formula & symmetry & case & method & remark & result \\
\hline
AlH(hfac) on Rh(111) & - & hfac: hexafluoroacetylacetonate & rev-vdW-DF2 & - & longest O-C bond length within the adsorbate 1.41 Å; longest C-C bond length within the adsorbate 1.53 Å; longest C-F bond length within the adsorbate 1.36 Å \\
AlIr & Pm-3m & substitutional Ir on the Al sublattice paired with a single Al vacancy & r2SCAN meta-GGA & this method missed its lab check on diffusion in compounds & migration barrier 1.74 eV \\